Computed values

Compound, Symmetry, System, Functional, Remark, Result
H-covered Si(110) with one adatom bound to each topmost Si, -, "etch step (*Si)SiF3 → *SiF + SiF2(g) (SiF2 leaving; once the site has reacted with 2 HF), periodic slab with a lateral area of 1.25 nm²", HSE06-D3(BJ)//r2SCAN+rVV10, "its k-points omit Γ, so the gap may be too wide; may include the relief of strain in an etched pit", "calculated Eg (thin slab with surface states, after the step, any gaseous product desorbed) 2.53 eV; vacuum-aligned highest occupied level of the product slab, free of gaseous products -5.64 eV; lowest unoccupied energy level of the slab relative to vacuum after the reaction step and removal of any gaseous product -3.11 eV"
polar orthorhombic (Pca21) HfO2 with La on 3.12% of the cation sites and V on 3.12% of the cation sites, -, "stress-free, one quasi-random Hf30LaVO64 cell, single domain, axis 1 the long one and 3 along the polarization as counted from fluorite", r²SCAN, not checked against measurements, stiffness matrix element C44 87 GPa; stiffness matrix element C55 69 GPa; stiffness matrix element C66 114 GPa
the reaction Al(CH3)3Cl* + TiCl3* → Al(CH3)2Cl* + Ti(CH3)Cl3* on Al-terminated Al3Ti(110), -, -, harmonic transition-state theory on RPBE//rev-vdW-DF2, "an adsorbate has partly split; the path's real top is probably higher; only an estimate, as no saddle converged", "log10 of the reverse rate coefficient in s⁻¹ per surface site at 300 °C, for unit coverages of the reacting species 10.4"
IrSi, Pnma, "Br migration by the interstitial mechanism, at rest Br takes a site of Si and pushes that atom out, in the fastest direction, along [010]", r2SCAN+rVV10 + harmonic transition-state theory on rescaled r2SCAN geometries and vibrations, "not checked against measurements; the lowest interstitial has a host atom off its site, which may take a high barrier to reach; the small cell strains the interstitial, raising its energy; the small cell strains the saddle, raising its energy; most of the impurity would be trapped at vacancies, so a measured diffusivity would be lower", "log10 of the diffusion coefficient in m²/s at 100 °C -27.9; log10 of the diffusion coefficient in m²/s at 400 °C -18.7; log10 of the diffusion coefficient in m²/s at 800 °C -14.5; activation energy for diffusion from the Arrhenius slope at 400 °C 1.53 eV; log10 D0 (D0 in m²/s, T = 400 °C) -7.3"
hydroxyl-covered α-Al2O3(0001) surface bearing 15.3 bridging OH groups nm⁻², -, "reaction O-H* + O-MoCl4* → (O)2MoCl3* + HCl (later ligand exchange; following O-H* + MoCl5 → O-MoCl4* + HCl; the grafted Mo is bonded to one O of the surface), 1.37 nm² slab cell", r2SCAN+rVV10, not checked against measurements, "ΔE_rxn (separated products, best site found) 0.37 eV"
IrO2 (iridium(IV) oxide), P42/mnm, "migration of the I interstitial, at the highest-energy transition state for diffusion along [001], I coordinated by 6 O and 6 Ir", r²SCAN, -, q_Bader(I) 1.18 e; QTAIM atomic basin volume of I 15.4 Å³
a single Ta adatom on Rh(111), -, -, PBEsol, the same calculation in r2SCAN+rVV10 missed its lab check on metal adatoms, energy of adsorption from the free atom (negative for stable adsorption) -8.699 eV
fluorinated silicate glass (SiOF) containing 7 at.% F (Si36F8O68 cell), -, "reaction Si-F + H2S → Si-SH + HF of one molecule with one Si-F bond, at one 1.58 Å bond picked as typical, with the attacked Si bonded to F at 1.58, O at 1.60, O at 1.60 and O at 1.62 Å, and the leaving F to 1 Si, in the product", r2SCAN+rVV10, the glass is a bond-switching model, Si(attacked)–S(molecule) distance 2.10 Å
gaseous Pt(MeCp)Me3, -, name: trimethyl(methylcyclopentadienyl)platinum, G0W0@ωB97X-D3(BJ)//ωB97X-D3(BJ), not checked against measurements, "binding energy of occupied level 1, counted from the highest, with levels of like energy grouped 8.0 eV; binding energy of occupied level 2, counted from the highest, with levels of like energy grouped 9.2 eV; binding energy of occupied level 3, counted from the highest, with levels of like energy grouped 9.8 eV; binding energy of occupied level 4, counted from the highest, with levels of like energy grouped 10.4 eV; binding energy of occupied level 5, counted from the highest, with levels of like energy grouped 11.8 eV; binding energy of occupied level 6, counted from the highest, with levels of like energy grouped 12.8 eV"
the gas-phase dissociative ionization e⁻ + BMe2(Me-amd) → BMe2⁺ + Me-amd + 2 e⁻, -, "Me-amd: N,N'-dimethylacetamidinato", ωB97M-V//ωB97X-D3(BJ), not checked against measurements, thermodynamic energy threshold E_thr at 0 K 11.02 eV
WC (tungsten monocarbide), P-6m2, "self-supporting film (orientation (0001), thickness 1.28 nm), conduction along [1-100] at 300 K, ordered array of 6.8 chlorine adatoms per nm² on the upper face of 9 atomic layers ending in tungsten on both sides", r²SCAN, not checked against measurements; the adsorbed atoms are so close that they probably repel and overlap, Sharvin conductance per unit width with EF shifted by -0.2 eV 5.33 G₀/nm; Sharvin conductance per unit width with EF shifted by -0.1 eV 5.33 G₀/nm; Sharvin conductance per unit width with EF shifted by +0.1 eV 6.01 G₀/nm; Sharvin conductance per unit width with EF shifted by +0.2 eV 6.02 G₀/nm
amorphous In-Ga-Zn oxide (In:Ga:Zn = 3:1:1), -, "In atom (bonded to 6 O at 2.16 to 2.34 Å), defect-free, quenched sample 6", r²SCAN, "such values missed their lab check, which had only other elements; a learned potential made the glass; the sign means little, as η is near 1", ¹¹⁵In quadrupolar coupling constant C_Q 105 MHz; quadrupolar asymmetry parameter ηQ 0.99